* tetragonal Nb5Ir4Au (P4/mmm, no. 123): DFT-r2SCAN average interband ε₂ between 800 and 2500 nm 36
* hexagonal SrGaSi (P63/mmc, no. 194): DFT-r2SCAN average interband ε₂ between 800 and 2500 nm 8.4
* orthorhombic Ni2S (Cmc21, no. 36): DFT-r2SCAN average interband ε₂ between 800 and 2500 nm 28
* VMo5Al2 (P-4m2): DFT-r2SCAN average interband ε₂ between 800 and 2500 nm 62
* tetragonal CaYRu2Si2 (P4mm, no. 99): DFT-r2SCAN average interband ε₂ between 800 and 2500 nm 20
* MgRu3B4 (Cmcm): DFT-r2SCAN average interband ε₂ between 800 and 2500 nm 15
* HfTa5Mn6 (Cmmm): DFT-r2SCAN average interband ε₂ between 800 and 2500 nm 11
* orthorhombic CaGa2 (Imma, no. 74): DFT-r2SCAN average interband ε₂ between 800 and 2500 nm 27